Simulation summary

Compound; Case; Method; Remark; Result
Au(001) top electrode / P4mm BaTiO3(001) / SrO-terminated SrRuO3(001) bottom electrode stack under short-circuit conditions; 17-cation-plane film with TiO2 terminations, cubic-perovskite SrRuO3 and fcc Au matched to the film in-plane lattice, sharp interfaces, single domain, P pointing toward the bottom interface after spontaneously switching from the opposite state; r2SCAN+rVV10; "not checked against measurements; a band edge is near the Fermi level in r2SCAN+rVV10, so carriers may spill into the film"; OOP polarization at E = 0 for the atomic configuration at the center of the film 33.4 μC/cm²
a shorted capacitor of wurtzite Al0.86B0.14N (0001) between N-ended TiN(111) electrodes; 8 cation planes thick, ordered alloy with zigzag chains of the rarer cation, rock-salt TiN strained to fit the film, single domain; r2SCAN+rVV10; "not checked against measurements; an electrode reconstructed; an interface reacted"; "out-of-plane zero-field polarization of the structure at the film center, relative to the layered hexagonal phase 138.3 μC/cm²; displacement field D in the middle of the film 138.3 μC/cm²; out-of-plane lattice strain in the center of the film relative to bulk under the same in-plane strain 0.1 %"